Simulation summary

WC predicts that CuF$_{3}$ (copper fluoride) in R$\bar{3}$c ((10$\bar{1}$0) plane strained biaxially by -2.4%) has a cell volume per atom of 10.8 Å^3/atom. HSEsol gives MgSn3S2Se2 in R3m a cell volume per atom of 23.6 Å^3/atom. r²SCAN gives TaTiSi$_{2}$ (tantalum titanium silicide) in Pmn2$_{1}$ a D(E) averaged from about 0.2 eV below to about 0.2 eV above E$_{F}$ of 0.476 states/eV per atom. r²SCAN gives In$_{5}$GaS$_{8}$ (indium gallium sulfide) in I$\bar{4}$ (uniaxial strain ∥ [110]: -1%) a D(E) averaged from about 0.4 eV below to about 0.4 eV above E$_{F}$ of 0.250 states/eV per atom, a strain-induced change in total energy of 0.517 meV atom⁻¹ and a uniaxial stress (+ tensile, − compressive) of -0.689 GPa. PBEsol+SOC predicts that Sc$_{3}$Pd$_{2}$Cu intermetallic in P4/mmm (remark: doubtful: the average over energy may be far from the value at the Fermi level itself, and can even change the other way) has a D(E) averaged from about 0.2 eV below to about 0.2 eV above E$_{F}$ of 0.756 states/eV per atom. r²SCAN predicts that Cd1 Li2 Se4 Si1 in I$\bar{4}$ has a hole eff. mass (directional harmonic avg.) of 1.022 mₑ. r²SCAN gives Pt2B in Pnnm a cell volume per atom of 13.1 Å^3/atom. r²SCAN predicts that C2 K2 Mg1 O6 in R$\bar{3}$m has a cell volume per atom of 11.9 Å^3/atom.